Formula, Space group, Theory, Remark, Mixing enthalpy with respect to R-3 Sn3SiO8 and R-3 Hf3SiO8 [meV/atom]
HfSn2SiO8, P-1, r²SCAN, doubtful: it includes the strain energy of another functional's geometry, -4.419